Formula & Symmetry & Case & Theory & Remark & Result \\
\hline
MoNb$_{2}$S$_{8}$W & No. 6 & substitutional Ta on the Nb site (site 1 of 2), 1 of 4 replaced & rev-vdW-DF2 & - & DOS within ~0.4 eV of E$_{F}$ 0.496 states/eV per atom \\
Ti3Mo5 & Im-3m & - & r2SCAN meta-GGA & - & mean atomic volume 15.6 Å³/atom \\
Co$_{4}$IrPt(11$\bar{2}$0) surface & No. 164 & 7.8 Å thick & r2SCAN meta-GGA & - & calculated bandgap 0.00 eV \\
half-Heusler GePtTi & - & substitutional Mg on the Ge site, 1 of 8 replaced & optB86b-vdW & doubtful: it includes the strain energy of another functional's geometry & ΔE$_{sub}$ 1.71 eV \\
BaCaRh6Ge4 & P6/mmm & - & SCAN & doubtful: it includes the strain energy of another functional's geometry & enthalpy of mixing ΔH$_{mix}$ from the P6/mmm end members BaRh$_{3}$Ge$_{2}$ and CaRh$_{3}$Ge$_{2}$ 14.36 meV per atom \\
YPt2Sn & P63/mmc & - & HISS & - & DOS within ~0.2 eV of E$_{F}$ 0.338 states/eV per atom \\
Mo$_{2}$Se$_{3}$Te & No. 160 & neutral Se vacancy (site 3 of 3), supercell of 24 atoms & rev-vdW-DF2 & - & calculated energy of the lowest unoccupied state relative to the highest occupied state 0.062 eV \\
Hf2Ge & I4/mcm & - & r2SCAN meta-GGA & - & DOS within ~0.4 eV of E$_{F}$ 0.385 states/eV per atom \\
periclase (magnesia) & - & substitutional Ga on the Mg site, dopant: Ga, 3.7% & MS-PBEl & doubtful & total spin magnetic moment of the cell 0.999 Bohr magnetons; maximum atom-resolved spin moment 0.393 Bohr magnetons \\
BaIrRhO6 & P312 & neutral O interstitial, 27-atom cell, from the pure elements & vdW-DF-C09 & doubtful: it includes the strain energy of another functional's geometry & formation energy 0.37 eV \\
MnGe & P6/mmm & (10-11) surface, 10.8 Å film & HSE06 hybrid DFT & - & DOS within ~0.2 eV of E$_{F}$ 0.302 states/eV per atom; spin polarisation in the vicinity of the Fermi level -24.83 %; maximum atom-resolved spin moment 3.953 Bohr magnetons \\
Rh3In4 & R-3m & neutral Rh vacancy (14-fold site), 28-atom cell & DFT (PBEsol) & - & DOS within ~0.4 eV of E$_{F}$ 0.482 states/eV per atom \\
tantalum(V) oxide (Ta$_{2}$O$_{5}$) & No. 63 & neutral H in an interstitial position, in the oxygen-rich limit, using a cell of 42 atoms & HSE06 hybrid DFT & doubtful: it includes the strain energy of another functional's geometry & formation energy 0.56 eV \\
CoCrCuS$_{4}$ & No. 16 & - & vdW-DF-C09 & - & mean atomic volume 18.6 Å³/atom \\
As$_{2}$Fe$_{4}$Y(100) surface & No. 136 & 3.6 Å thick & MS-PBEl & - & calculated bandgap 0.00 eV \\
thorium monocarbide (ThC) & - & slab cut parallel to the (001) plane, thickness ≈ 8 Å, Nb substituted for the outermost Th & HSE12s+SOC & - & DOS within ~0.2 eV of E$_{F}$ 0.409 states/eV per atom \\
Ba$_{3}$Fe$_{2}$O$_{9}$Zn & No. 164 & - & vdW-DF2 & - & magnetization M 0.41 μ_B/atom \\
Cs$_{2}$Na$_{4}$Rb$_{2}$S$_{3}$Se & No. 107 & - & DFT (PBEsol) & - & formation energy -1.10 eV/atom \\
Ni$_{5}$Pd(10$\bar{1}$0) surface & No. 164 & 4.4 Å thick & vdW-DF2 & - & DOS within ~0.2 eV of E$_{F}$ 1.773 states/eV per atom; spin polarisation in the vicinity of the Fermi level -81.48 %; maximum atom-resolved spin moment 0.846 Bohr magnetons \\
AlPd$_{6}$Sn$_{2}$ & No. 189 & - & HSE06 hybrid DFT & - & calculated bandgap 0.00 eV \\
Pt$_{2}$SSe$_{2}$SnTe$_{3}$ & No. 8 & - & rVV10 & doubtful: it relaxed to a cell whose proportions differ from the given one's by over 8% & mean atomic volume 25.5 Å³/atom \\
MgPdPt$_{6}$ & No. 225 & - & r2SCAN+SOC & - & DOS within ~0.4 eV of E$_{F}$ 0.941 states/eV per atom \\
AlSc$_{6}$Sn & No. 123 & substitutional Sb on the Sn site, 1 of 4 replaced & PET-OMAD-S (machine-learned potential) & - & ΔE$_{sub}$ -0.21 eV \\
Ga$_{6}$In$_{2}$SSe$_{7}$ & No. 8 & free-standing 2D crystal, 2-layer-thick film & PBEsol+D3(BJ) & doubtful & ionisation energy 5.34 eV \\